* SrZrO3 crystallized in a perovskite lattice, film orientation (001), biaxial strain +1%, space group Pnma (No. 62), pseudocubic frame with a ≤ b: GGA-PBEsol (remark: the same calculation in r2SCAN+rVV10 missed its lab check; r2SCAN+rVV10 missed a lab check of how strain shifts anatase's soft mode) soft-mode frequency along the a axis 131 cm^-1, wavenumber of the soft transverse optical phonon polarised along b 131 cm^-1, soft-mode wavenumber along c 109 cm^-1, soft-mode fraction of the ionic dielectric constant along a 0.23, soft-mode fraction of the ionic dielectric tensor component ε_ion,bb 0.23, soft-mode fraction of the ionic dielectric constant along c 0.26
* anatase-phase TiO2, (001) film strained 50% of the way to the lattice of LaNiO3, space group I41/amd, the ideal anatase cell's axes a ≤ b: LDA (remark: the same calculation in r2SCAN+rVV10 missed its lab check; r2SCAN+rVV10 missed a lab check of how strain shifts anatase's soft mode) soft-mode frequency along the a axis 237 cm^-1, wavenumber of the soft transverse optical phonon polarised along b 237 cm^-1, soft-mode wavenumber along c 348 cm^-1, soft-mode fraction of the ionic dielectric constant along a 0.78, soft-mode fraction of the ionic dielectric tensor component ε_ion,bb 0.78, soft-mode fraction of the ionic dielectric constant along c 1
* oxygen-deficient Al-doped rutile TiO2 (2 Ti-site Al and 1 O vacancy in 16 f.u.), lowest arrangement found, (100) film at -2% biaxial strain, space group Cm, the ideal rutile cell's axes: LDA (remark: the same calculation in r2SCAN+rVV10 missed its lab check; the rutile cell can't hold a distortion that may lower it; r2SCAN+rVV10 missed a lab check of how strain shifts anatase's soft mode; undoped rutile TiO2 comes out much too soft) soft-mode frequency along the a axis 92 cm^-1, wavenumber of the soft transverse optical phonon polarised along b 92 cm^-1, soft-mode wavenumber along c 95 cm^-1, soft-mode fraction of the ionic dielectric constant along a 0.35, soft-mode fraction of the ionic dielectric tensor component ε_ion,bb 0.26, soft-mode fraction of the ionic dielectric constant along c 0.22
* rutile TiO2 with 1 Sn for Ti in 16 formula units, stress-free, space group Fmmm, the ideal rutile cell's axes a ≤ b: LDA (remark: the same calculation in r2SCAN+rVV10 missed its lab check; functionals disagree on whether it's polar; undoped rutile TiO2 comes out much too soft) soft-mode frequency along the a axis 57 cm^-1, wavenumber of the soft transverse optical phonon polarised along b 57 cm^-1, soft-mode wavenumber along c 74 cm^-1, soft-mode fraction of the ionic dielectric constant along a 0.23, soft-mode fraction of the ionic dielectric tensor component ε_ion,bb 0.23, soft-mode fraction of the ionic dielectric constant along c 0.35
* Nd/Ta co-substituted anatase TiO2 with 1 Nd and 1 Ta on the Ti sublattice per 8 f.u., relaxed to zero stress, lowest-energy configuration sampled, SG P1, axes as in ideal anatase, a ≤ b: GGA-PBEsol (remark: the same calculation in r2SCAN+rVV10 missed its lab check; the cell is polar, so this may be a frozen ferroelectric's response) soft-mode frequency along the a axis 126 cm^-1, wavenumber of the soft transverse optical phonon polarised along b 239 cm^-1, soft-mode wavenumber along c 352 cm^-1, soft-mode fraction of the ionic dielectric constant along a 0.14, soft-mode fraction of the ionic dielectric tensor component ε_ion,bb 0.14, soft-mode fraction of the ionic dielectric constant along c 0.13
* 16-formula-unit anatase TiO2 cell containing 1 Sc_Ti and 1 F_O, most stable arrangement identified, unstressed, Pmm2 (No. 25), ideal anatase frame with a ≤ b: GGA-PBEsol (remark: the same calculation in r2SCAN+rVV10 missed its lab check) soft-mode frequency along the a axis 236 cm^-1, wavenumber of the soft transverse optical phonon polarised along b 93 cm^-1, soft-mode wavenumber along c 312 cm^-1, soft-mode fraction of the ionic dielectric constant along a 0.58, soft-mode fraction of the ionic dielectric tensor component ε_ion,bb 0.10, soft-mode fraction of the ionic dielectric constant along c 0.41
* BaTiO3 crystallized in a perovskite lattice, relaxed to zero stress, R3m symmetry, referred to the pseudocubic cell with a ≤ b ≤ c: LDA (remark: the same calculation in r2SCAN+rVV10 missed its lab check; the cell is polar, so this may be a frozen ferroelectric's response) soft-mode frequency along the a axis 157 cm^-1, wavenumber of the soft transverse optical phonon polarised along b 157 cm^-1, soft-mode wavenumber along c 157 cm^-1, soft-mode fraction of the ionic dielectric constant along a 0.18, soft-mode fraction of the ionic dielectric tensor component ε_ion,bb 0.18, soft-mode fraction of the ionic dielectric constant along c 0.78
* oxygen-deficient Mg-doped rutile TiO2 (1 Ti-site Mg and 1 O vacancy in 8 f.u.), epitaxial (110) film at a biaxial strain of 0%, most stable of the arrangements tested, Cm phase, in the ideal rutile frame with a ≤ b: LDA (remark: the same calculation in r2SCAN+rVV10 missed its lab check; for one orientation of the dopants; the cell is polar, so this may be a frozen ferroelectric's response; r2SCAN+rVV10 missed a lab check of how strain shifts anatase's soft mode; undoped rutile TiO2 comes out much too soft) soft-mode frequency along the a axis 91 cm^-1, wavenumber of the soft transverse optical phonon polarised along b 91 cm^-1, soft-mode wavenumber along c 120 cm^-1, soft-mode fraction of the ionic dielectric constant along a 0.12, soft-mode fraction of the ionic dielectric tensor component ε_ion,bb 0.12, soft-mode fraction of the ionic dielectric constant along c 0.11
* rutile TiO2, (100) film strained 25% of the way to the lattice of SnO2, space group Pnn2, the ideal rutile cell's axes: LDA (remark: the same calculation in r2SCAN+rVV10 missed its lab check; functionals disagree on how polar it is; the cell is polar, so this may be a frozen ferroelectric's response; r2SCAN+rVV10 missed a lab check of how strain shifts anatase's soft mode; undoped rutile TiO2 comes out much too soft) soft-mode frequency along the a axis 122 cm^-1, wavenumber of the soft transverse optical phonon polarised along b 99 cm^-1, soft-mode wavenumber along c 76 cm^-1, soft-mode fraction of the ionic dielectric constant along a 0.98, soft-mode fraction of the ionic dielectric tensor component ε_ion,bb 0.99, soft-mode fraction of the ionic dielectric constant along c 1
* TiO2:N,H (rutile, 1 N_O + 1 H_i in 8 f.u.), lowest-energy configuration found, relaxed to zero stress, space group Cm, parent rutile axes with a ≤ b: GGA-PBEsol (remark: the same calculation in r2SCAN+rVV10 missed its lab check; the cell is polar, so this may be a frozen ferroelectric's response; its symmetry isn't settled; undoped rutile TiO2 comes out much too soft) soft-mode frequency along the a axis 75 cm^-1, wavenumber of the soft transverse optical phonon polarised along b 105 cm^-1, soft-mode wavenumber along c 8 cm^-1, soft-mode fraction of the ionic dielectric constant along a 0.10, soft-mode fraction of the ionic dielectric tensor component ε_ion,bb 0.16, soft-mode fraction of the ionic dielectric constant along c 0.58
* rutile TiO2, (101) film strained 25% of the way to the lattice of MoO2, space group P1, the ideal rutile cell's axes: GGA-PBEsol (remark: the same calculation in r2SCAN+rVV10 missed its lab check; its symmetry isn't settled; r2SCAN+rVV10 missed a lab check of how strain shifts anatase's soft mode; undoped rutile TiO2 comes out much too soft) soft-mode frequency along the a axis 99 cm^-1, wavenumber of the soft transverse optical phonon polarised along b 97 cm^-1, soft-mode wavenumber along c 80 cm^-1, soft-mode fraction of the ionic dielectric constant along a 0.12, soft-mode fraction of the ionic dielectric tensor component ε_ion,bb 0.27, soft-mode fraction of the ionic dielectric constant along c 0.41
* RP-structured Sr3Ti2O7, (001)-oriented film under 0% biaxial strain, space group I4/mmm, axes of the ideal Ruddlesden-Popper cell with a ≤ b: LDA (remark: the same calculation in r2SCAN+rVV10 missed its lab check; r2SCAN+rVV10 missed a lab check of how strain shifts anatase's soft mode) soft-mode frequency along the a axis 98 cm^-1, wavenumber of the soft transverse optical phonon polarised along b 98 cm^-1, soft-mode wavenumber along c 200 cm^-1, soft-mode fraction of the ionic dielectric constant along a 0.12, soft-mode fraction of the ionic dielectric tensor component ε_ion,bb 0.12, soft-mode fraction of the ionic dielectric constant along c 0.32
* rutile TiO2 with 1 P for Ti and 1 N for O in 8 formula units, lowest arrangement found, stress-free, space group P1, the ideal rutile cell's axes a ≤ b: GGA-PBEsol (remark: the same calculation in r2SCAN+rVV10 missed its lab check; the cell is polar, so this may be a frozen ferroelectric's response; undoped rutile TiO2 comes out much too soft) soft-mode frequency along the a axis 97 cm^-1, wavenumber of the soft transverse optical phonon polarised along b 98 cm^-1, soft-mode wavenumber along c 156 cm^-1, soft-mode fraction of the ionic dielectric constant along a 0.10, soft-mode fraction of the ionic dielectric tensor component ε_ion,bb 0.19, soft-mode fraction of the ionic dielectric constant along c 0.24
* perovskite CaTiO3 with 2 Ti replaced by Zr in a supercell of 8 formula units, P1, one SQS, σij = 0, pseudocubic frame with a ≤ b ≤ c: GGA-PBEsol (remark: the same calculation in r2SCAN+rVV10 missed its lab check; functionals give different space groups; the cell is polar, so this may be a frozen ferroelectric's response) soft-mode frequency along the a axis 44 cm^-1, wavenumber of the soft transverse optical phonon polarised along b 115 cm^-1, soft-mode wavenumber along c 48 cm^-1, soft-mode fraction of the ionic dielectric constant along a 0.66, soft-mode fraction of the ionic dielectric tensor component ε_ion,bb 0.38, soft-mode fraction of the ionic dielectric constant along c 0.13
* LaYbO3 crystallized in a perovskite lattice, Pnma (No. 62), unstressed, pseudo-cubic axes ordered a ≤ b ≤ c: GGA-PBEsol (remark: the same calculation in r2SCAN+rVV10 missed its lab check) soft-mode frequency along the a axis 126 cm^-1, wavenumber of the soft transverse optical phonon polarised along b 126 cm^-1, soft-mode wavenumber along c 80 cm^-1, soft-mode fraction of the ionic dielectric constant along a 0.21, soft-mode fraction of the ionic dielectric tensor component ε_ion,bb 0.21, soft-mode fraction of the ionic dielectric constant along c 0.53
* RP-structured Ba2HfO4, (001)-oriented film under 0% biaxial strain, space group I4/mmm, axes of the ideal Ruddlesden-Popper cell with a ≤ b: r2SCAN+rVV10 (remark: this method missed its lab check; r2SCAN+rVV10 missed a lab check of how strain shifts anatase's soft mode) soft-mode frequency along the a axis 109 cm^-1, wavenumber of the soft transverse optical phonon polarised along b 109 cm^-1, soft-mode wavenumber along c 143 cm^-1, soft-mode fraction of the ionic dielectric constant along a 0.45, soft-mode fraction of the ionic dielectric tensor component ε_ion,bb 0.45, soft-mode fraction of the ionic dielectric constant along c 0.33
* superlattice of alternating (001) layers of perovskite SrTiO3 and CaTiO3, 1 and 1 cation planes in turn, stress-free, space group Pmc21, pseudocubic axes a ≤ b: LDA (remark: the same calculation in r2SCAN+rVV10 missed its lab check; the cell is polar, so this may be a frozen ferroelectric's response; omits the quantum motion that keeps real SrTiO3 non-polar) soft-mode frequency along the a axis 110 cm^-1, wavenumber of the soft transverse optical phonon polarised along b 110 cm^-1, soft-mode wavenumber along c 100 cm^-1, soft-mode fraction of the ionic dielectric constant along a 0.38, soft-mode fraction of the ionic dielectric tensor component ε_ion,bb 0.38, soft-mode fraction of the ionic dielectric constant along c 0.86
* rutile TiO2 with 1 Hf for Ti in 8 formula units, (001) film at 0% biaxial strain, space group C2/m, the ideal rutile cell's axes a ≤ b: r2SCAN+rVV10 (remark: this method missed its lab check; r2SCAN+rVV10 missed a lab check of how strain shifts anatase's soft mode; undoped rutile TiO2 comes out much too soft) soft-mode frequency along the a axis 52 cm^-1, wavenumber of the soft transverse optical phonon polarised along b 52 cm^-1, soft-mode wavenumber along c 77 cm^-1, soft-mode fraction of the ionic dielectric constant along a 0.28, soft-mode fraction of the ionic dielectric tensor component ε_ion,bb 0.28, soft-mode fraction of the ionic dielectric constant along c 0.55
* superlattice of alternating (111) layers of perovskite SrTiO3 and BaTiO3, 2 and 2 cation planes in turn, stress-free, space group Cm, pseudocubic axes a ≤ b ≤ c: LDA (remark: the same calculation in r2SCAN+rVV10 missed its lab check; the cell is polar, so this may be a frozen ferroelectric's response; omits the quantum motion that keeps real SrTiO3 non-polar) soft-mode frequency along the a axis 80 cm^-1, wavenumber of the soft transverse optical phonon polarised along b 80 cm^-1, soft-mode wavenumber along c 94 cm^-1, soft-mode fraction of the ionic dielectric constant along a 0.49, soft-mode fraction of the ionic dielectric tensor component ε_ion,bb 0.49, soft-mode fraction of the ionic dielectric constant along c 0.39
* rocksalt MgO with 8 Mg replaced by Be in a supercell of 16 formula units, most favorable arrangement found, cell and ions relaxed, space group P1, referred to pseudo-cubic axes a ≤ b ≤ c: r2SCAN+rVV10 (remark: this method missed its lab check; the rock-salt cell is probably only metastable; the rock-salt cell is far from its ideal form) soft-mode frequency along the a axis 100 cm^-1, wavenumber of the soft transverse optical phonon polarised along b 139 cm^-1, soft-mode wavenumber along c 322 cm^-1, soft-mode fraction of the ionic dielectric constant along a 0.24, soft-mode fraction of the ionic dielectric tensor component ε_ion,bb 0.10, soft-mode fraction of the ionic dielectric constant along c 0.11
* perovskite BaTiO3 with 1 Ti replaced by Hf in a supercell of 8 formula units, relaxed to zero stress, R3m symmetry, referred to the pseudocubic cell with a ≤ b ≤ c: r2SCAN+rVV10 (remark: this method missed its lab check; the cell is polar, so this may be a frozen ferroelectric's response) soft-mode frequency along the a axis 172 cm^-1, wavenumber of the soft transverse optical phonon polarised along b 172 cm^-1, soft-mode wavenumber along c 172 cm^-1, soft-mode fraction of the ionic dielectric constant along a 0.18, soft-mode fraction of the ionic dielectric tensor component ε_ion,bb 0.18, soft-mode fraction of the ionic dielectric constant along c 0.18
* perovskite SrTiO3 with 1 Ti replaced by Hf in a supercell of 4 formula units, coherently strained (001) film, biaxial ε∥ = -3%, P4 symmetry, referred to pseudocubic axes with b ≥ a: GGA-PBEsol (remark: the same calculation in r2SCAN+rVV10 missed its lab check; for one orientation of the dopants; the cell is polar, so this may be a frozen ferroelectric's response; r2SCAN+rVV10 missed a lab check of how strain shifts anatase's soft mode; omits the quantum motion that keeps real SrTiO3 non-polar) soft-mode frequency along the a axis 131 cm^-1, wavenumber of the soft transverse optical phonon polarised along b 131 cm^-1, soft-mode wavenumber along c 128 cm^-1, soft-mode fraction of the ionic dielectric constant along a 0.24, soft-mode fraction of the ionic dielectric tensor component ε_ion,bb 0.24, soft-mode fraction of the ionic dielectric constant along c 0.11
* rocksalt MgO with 1 Mg replaced by Be in a supercell of 16 formula units, (001) film clamped to the lattice of VN, space group Cm, pseudocubic axes a ≤ b: GGA-PBEsol (remark: the same calculation in r2SCAN+rVV10 missed its lab check; r2SCAN+rVV10 missed a lab check of how strain shifts anatase's soft mode) soft-mode frequency along the a axis 160 cm^-1, wavenumber of the soft transverse optical phonon polarised along b 160 cm^-1, soft-mode wavenumber along c 317 cm^-1, soft-mode fraction of the ionic dielectric constant along a 0.21, soft-mode fraction of the ionic dielectric tensor component ε_ion,bb 0.21, soft-mode fraction of the ionic dielectric constant along c 0.16
* perovskite BaTiO3 with 2 Y for Ti and 1 O vacancy in 8 formula units, lowest arrangement found, stress-free, space group P1, pseudocubic axes a ≤ b ≤ c: r2SCAN+rVV10 (remark: this method missed its lab check) soft-mode frequency along the a axis 148 cm^-1, wavenumber of the soft transverse optical phonon polarised along b 154 cm^-1, soft-mode wavenumber along c 188 cm^-1, soft-mode fraction of the ionic dielectric constant along a 0.12, soft-mode fraction of the ionic dielectric tensor component ε_ion,bb 0.11, soft-mode fraction of the ionic dielectric constant along c 0.09
* anatase TiO2, (101) film at 0% biaxial strain, space group I41/amd, the ideal anatase cell's axes: LDA (remark: the same calculation in r2SCAN+rVV10 missed its lab check; r2SCAN+rVV10 missed a lab check of how strain shifts anatase's soft mode) soft-mode frequency along the a axis 240 cm^-1, wavenumber of the soft transverse optical phonon polarised along b 240 cm^-1, soft-mode wavenumber along c 347 cm^-1, soft-mode fraction of the ionic dielectric constant along a 0.76, soft-mode fraction of the ionic dielectric tensor component ε_ion,bb 0.76, soft-mode fraction of the ionic dielectric constant along c 1
* perovskite SrTiO3 with 1 La for Sr and 1 Al for Ti in 4 formula units, lowest arrangement found, (001) film at -2% biaxial strain, space group P2, pseudocubic axes a ≤ b: GGA-PBEsol (remark: the same calculation in r2SCAN+rVV10 missed its lab check; for one orientation of the dopants; r2SCAN+rVV10 missed a lab check of how strain shifts anatase's soft mode; omits the quantum motion that keeps real SrTiO3 non-polar) soft-mode frequency along the a axis 169 cm^-1, wavenumber of the soft transverse optical phonon polarised along b 71 cm^-1, soft-mode wavenumber along c 132 cm^-1, soft-mode fraction of the ionic dielectric constant along a 0.13, soft-mode fraction of the ionic dielectric tensor component ε_ion,bb 0.12, soft-mode fraction of the ionic dielectric constant along c 0.69
* perovskite SrTiO3 with 3 La for Sr and 3 Al for Ti in 8 formula units, one quasi-random cell, stress-free, space group P1, pseudocubic axes a ≤ b ≤ c: LDA (remark: the same calculation in r2SCAN+rVV10 missed its lab check; omits the quantum motion that keeps real SrTiO3 non-polar) soft-mode frequency along the a axis 103 cm^-1, wavenumber of the soft transverse optical phonon polarised along b 116 cm^-1, soft-mode wavenumber along c 173 cm^-1, soft-mode fraction of the ionic dielectric constant along a 0.12, soft-mode fraction of the ionic dielectric tensor component ε_ion,bb 0.12, soft-mode fraction of the ionic dielectric constant along c 0.13
* 8-formula-unit anatase TiO2 cell containing 2 P_Ti and 2 N_O, relaxed to zero stress, lowest-energy configuration sampled, SG P21, axes as in ideal anatase, a ≤ b: r2SCAN+rVV10 (remark: this method missed its lab check) soft-mode frequency along the a axis 426 cm^-1, wavenumber of the soft transverse optical phonon polarised along b 426 cm^-1, soft-mode wavenumber along c 427 cm^-1, soft-mode fraction of the ionic dielectric constant along a 0.11, soft-mode fraction of the ionic dielectric tensor component ε_ion,bb 0.11, soft-mode fraction of the ionic dielectric constant along c 0.21
* perovskite SrTiO3 with 5 Sr replaced by Ba in a supercell of 8 formula units, unstressed Cm phase, single quasi-random configuration, pseudocubic frame with a ≤ b ≤ c: GGA-PBEsol (remark: the same calculation in r2SCAN+rVV10 missed its lab check; the cell is polar, so this may be a frozen ferroelectric's response; omits the quantum motion that keeps real SrTiO3 non-polar) soft-mode frequency along the a axis 141 cm^-1, wavenumber of the soft transverse optical phonon polarised along b 144 cm^-1, soft-mode wavenumber along c 144 cm^-1, soft-mode fraction of the ionic dielectric constant along a 0.33, soft-mode fraction of the ionic dielectric tensor component ε_ion,bb 0.19, soft-mode fraction of the ionic dielectric constant along c 0.19
* anatase TiO2, (001) film clamped to the lattice of SrRuO3, space group P41212, the ideal anatase cell's axes a ≤ b: r2SCAN+rVV10 (remark: this method missed its lab check; r2SCAN+rVV10 missed a lab check of how strain shifts anatase's soft mode) soft-mode frequency along the a axis 217 cm^-1, wavenumber of the soft transverse optical phonon polarised along b 217 cm^-1, soft-mode wavenumber along c 108 cm^-1, soft-mode fraction of the ionic dielectric constant along a 0.51, soft-mode fraction of the ionic dielectric tensor component ε_ion,bb 0.51, soft-mode fraction of the ionic dielectric constant along c 0.64
* rocksalt MgO with 2 Mg replaced by Be in a supercell of 16 formula units, lowest arrangement found, stress-free, space group Cc, pseudocubic axes a ≤ b ≤ c: LDA (remark: the same calculation in r2SCAN+rVV10 missed its lab check) soft-mode frequency along the a axis 400 cm^-1, wavenumber of the soft transverse optical phonon polarised along b 420 cm^-1, soft-mode wavenumber along c 362 cm^-1, soft-mode fraction of the ionic dielectric constant along a 0.32, soft-mode fraction of the ionic dielectric tensor component ε_ion,bb 0.29, soft-mode fraction of the ionic dielectric constant along c 0.10
* 16-formula-unit anatase TiO2 cell containing 1 Be_Ti and 2 F_O, relaxed to zero stress, lowest-energy configuration sampled, SG P1, axes as in ideal anatase, a ≤ b: GGA-PBEsol (remark: the same calculation in r2SCAN+rVV10 missed its lab check; the cell is polar, so this may be a frozen ferroelectric's response) soft-mode frequency along the a axis 229 cm^-1, wavenumber of the soft transverse optical phonon polarised along b 248 cm^-1, soft-mode wavenumber along c 313 cm^-1, soft-mode fraction of the ionic dielectric constant along a 0.15, soft-mode fraction of the ionic dielectric tensor component ε_ion,bb 0.19, soft-mode fraction of the ionic dielectric constant along c 0.12